## Ta-Co-Al compound Ta2CoAl3 (R-3m)
HSE results
remark: without LO-TO splitting
highest zone-center phonon: 550 cm⁻¹

## Pt-Ni-Cu-Al compound PtNiCuAl2 (Cm)
PET-OMat-S (machine-learned potential) results
volume: 14.7 Å³ per atom

## Au2In2TeSe3 (C2)
GGA-PBEsol results
transverse speed of sound in a polycrystal: 1.245 km/s
elastic Debye temperature: 138.2 K

## TiMoRu3Co3 (P4mm)
PET-OMat-S (machine-learned potential) results
elastic constant C44: 147.3 GPa
Poisson's ratio (Hill average): 0.295
longitudinal speed of sound in a polycrystal: 6.082 km/s
transverse speed of sound in a polycrystal: 3.280 km/s
elastic Debye temperature: 464.3 K

## silver cadmium indium selenide AgCd2InSe4 (I-42m)
PET-OMAD-S (machine-learned potential) results
bulk modulus: 51 GPa

## WMoRuNi (Pmm2)
GGA-PBEsol results
lowest optical phonon at the zone centre (negative if imaginary): 76.87 cm⁻¹
electron-phonon coupling constant λ: 0.821
electrons' mean free path at 300 K: 2.971 nm

## La-Bi compound La2Bi (I4/mmm)
r²SCAN results
density: 7.836 g/cm³
mean distance to the nearest neighbour: 3.374 Å
lattice constant a: 4.708 Å
lattice constant c: 18.62 Å
mean distance from the La site to its first shell of neighbours: 3.665 Å

## Y-Au-Ga compound Y3Au2Ga (P4/mmm)
BLYP results
density of states within about 0.2 eV of the Fermi level: 0.653 states/eV per atom